trigonal ScAg$_3$Zn$_8$ in P3m1 was studied in DFT (r2SCAN), where its real permittivity ε′ at 633 nm equals -9.6 and its imaginary relative permittivity (2nk) at 633 nm equals 24. Within DFT (r2SCAN), tetragonal V$_5$CrGa$_2$ in I4/mmm is found to have a real permittivity ε′ at 633 nm of 8.5 and an imaginary relative permittivity (2nk) at 633 nm of 33. hexagonal La$_3$Mg$_3$IrAu$_2$ in P$\bar{6}$2m was studied in DFT (r2SCAN), where its real permittivity ε′ at 633 nm equals -9.6 and its imaginary relative permittivity (2nk) at 633 nm equals 17. tetragonal TiCuP$_2$ in P4/nmm was studied in DFT (r2SCAN), where its real permittivity ε′ at 633 nm equals 7.1 and its imaginary relative permittivity (2nk) at 633 nm equals 27. orthorhombic LaPtSi$_2$ in Cmcm was studied in DFT (r2SCAN), where its real permittivity ε′ at 633 nm equals 2.3 and its imaginary relative permittivity (2nk) at 633 nm equals 16. Within DFT (r2SCAN), hexagonal V$_2$ZnC in P6$_3$/mmc is found to have a real permittivity ε′ at 633 nm of 3.3 and an imaginary relative permittivity (2nk) at 633 nm of 20. monoclinic Hf$_4$NS$_5$ in C2/m was studied in DFT (r2SCAN), where its real permittivity ε′ at 633 nm equals 13 and its imaginary relative permittivity (2nk) at 633 nm equals 20. Hf3Zr7 in Immm was studied in DFT (r2SCAN), where its real permittivity ε′ at 633 nm equals -1.6 and its imaginary relative permittivity (2nk) at 633 nm equals 23. HfIrPdIn in F-43m was studied in DFT (r2SCAN), where its real permittivity ε′ at 633 nm equals 3.4 and its imaginary relative permittivity (2nk) at 633 nm equals 9.1. Within DFT (r2SCAN), monoclinic Ag$_5$Se$_2$F in Cm is found to have a real permittivity ε′ at 633 nm of 8.0 and an imaginary relative permittivity (2nk) at 633 nm of 8.6. Within DFT (r2SCAN), Ca4Zn3Al in R-3m is found to have a real permittivity ε′ at 633 nm of -1.4 and an imaginary relative permittivity (2nk) at 633 nm of 11. Within DFT (r2SCAN), orthorhombic SrCu$_5$As$_2$ in Immm is found to have a real permittivity ε′ at 633 nm of 3.2 and an imaginary relative permittivity (2nk) at 633 nm of 7.8. Within r²SCAN+rVV10, monoclinic La$_3$Au$_2$As$_4$ in C2/m is found to have a real permittivity ε′ at 633 nm of 10 and an imaginary relative permittivity (2nk) at 633 nm of 16. Within DFT (r2SCAN), hexagonal Sc$_5$Si$_3$ in P6$_3$/mcm is found to have a real permittivity ε′ at 633 nm of 4.4 and an imaginary relative permittivity (2nk) at 633 nm of 20. Within DFT (r2SCAN), orthorhombic Ca$_6$Ag$_5$Au in Cmmm is found to have a real permittivity ε′ at 633 nm of -8.4 and an imaginary relative permittivity (2nk) at 633 nm of 9.5. tetragonal YPt$_3$Sb in I4mm was studied in DFT (r2SCAN), where its real permittivity ε′ at 633 nm equals 0.96 and its imaginary relative permittivity (2nk) at 633 nm equals 21. Nb2V3Ga in R-3m was studied in DFT (r2SCAN), where its real permittivity ε′ at 633 nm equals -4.1 and its imaginary relative permittivity (2nk) at 633 nm equals 31. cubic CuNiTe in F$\bar{4}$3m was studied in DFT (r2SCAN), where its real permittivity ε′ at 633 nm equals 6.3 and its imaginary relative permittivity (2nk) at 633 nm equals 8.1. Within DFT (r2SCAN), tetragonal Cu$_5$SnP in P4/mmm is found to have a real permittivity ε′ at 633 nm of 2.1 and an imaginary relative permittivity (2nk) at 633 nm of 12. Within DFT (r2SCAN), orthorhombic La$_2$Cu$_2$Sn$_3$ in Cmcm is found to have a real permittivity ε′ at 633 nm of 2.7 and an imaginary relative permittivity (2nk) at 633 nm of 22. Au5Zn6Ga in Cmmm was studied in DFT (r2SCAN), where its real permittivity ε′ at 633 nm equals -20 and its imaginary relative permittivity (2nk) at 633 nm equals 20. orthorhombic La$_2$Pd$_5$Zn$_5$ in Pmmm was studied in DFT (r2SCAN), where its real permittivity ε′ at 633 nm equals -6.0 and its imaginary relative permittivity (2nk) at 633 nm equals 10. monoclinic Pd$_5$Cu$_2$Au$_5$ in C2/m was studied in DFT (r2SCAN), where its real permittivity ε′ at 633 nm equals -7.7 and its imaginary relative permittivity (2nk) at 633 nm equals 16. Within DFT (r2SCAN), TmOsB2 in Pnma is found to have a real permittivity ε′ at 633 nm of 9.6 and an imaginary relative permittivity (2nk) at 633 nm of 20. orthorhombic Mg$_2$Pt$_3$Al$_5$ in Cmc2$_1$ was studied in DFT (r2SCAN), where its real permittivity ε′ at 633 nm equals -9.6 and its imaginary relative permittivity (2nk) at 633 nm equals 18. orthorhombic CaAuSn$_2$ in Cmcm was studied in DFT (r2SCAN), where its real permittivity ε′ at 633 nm equals 1.1 and its imaginary relative permittivity (2nk) at 633 nm equals 21. tetragonal SrTiNbIr$_2$ in I$\bar{4}$m2 was studied in DFT (r2SCAN), where its real permittivity ε′ at 633 nm equals 5.3 and its imaginary relative permittivity (2nk) at 633 nm equals 16. Within DFT (r2SCAN), CoIr5Ga4 in P4/mmm is found to have a real permittivity ε′ at 633 nm of 3.6 and an imaginary relative permittivity (2nk) at 633 nm of 21. Within DFT (r2SCAN), cubic Ag$_3$GeO$_4$ in P$\bar{4}$3n is found to have a real permittivity ε′ at 633 nm of 3.5 and an imaginary relative permittivity (2nk) at 633 nm of 2.4. tetragonal Sc$_2$HfRh$_5$B$_2$ in P4/mbm was studied in DFT (r2SCAN), where its real permittivity ε′ at 633 nm equals 3.5 and its imaginary relative permittivity (2nk) at 633 nm equals 15. Within DFT (r2SCAN), Pd4PtZn3 in Pmmm is found to have a real permittivity ε′ at 633 nm of -7.7 and an imaginary relative permittivity (2nk) at 633 nm of 20. Within DFT (r2SCAN), monoclinic Mg$_2$Ag$_2$Au$_3$ in C2/m is found to have a real permittivity ε′ at 633 nm of -17 and an imaginary relative permittivity (2nk) at 633 nm of 7.5.